orthorhombic AgNa3S2 (Ibam, #72); DFT-HSE06; calculated smallest valence-to-conduction band separation at the same k-point 3.58 eV
monoclinic ordered K1.5Na0.5AuAs (P21/m, #11); r²SCAN, of the electrons alone, at long wavelengths; refractive index 2.752; optical birefringence 1.015
WOBr4 (I4), start: r²SCAN; derived from G₀W₀@r²SCAN; calculated G0W0 bandgap mismatch relative to a target of 2.3 eV 0.10 eV
YbCd2P2 (P-3m1); DFT-HSE06; calculated smallest valence-to-conduction band separation at the same k-point 1.06 eV
tetragonal ordered Cs0.5K2.5OI (P4/mmm, #123); r²SCAN+rVV10; density 3.29 g/cm³; energy above the convex hull of competing phases 39 meV per atom; cohesive energy of the solid 2.81 eV atom⁻¹
monoclinic CsSbSe2 (P21/c, #14); r²SCAN+rVV10; density 4.55 g/cm³; energy above the convex hull of competing phases 31 meV per atom; cohesive energy of the solid 3.06 eV atom⁻¹ [experiment: density = 4.92 g/cm³ (direct density measurement)]
Pd4Be3 (I4/mmm); DFT-PBEsol; bulk resistivity at room temperature 5.1 micro-ohm cm
AgAlSiSe4 (I-4); at 0 K, r²SCAN; largest linear electro-optic coefficient at constant strain 3.89 pm/V; max. n³r^S 55.2 pm/V; constant-strain n³r normalised by the permittivity along the field for the most favourable direction 6.69 pm/V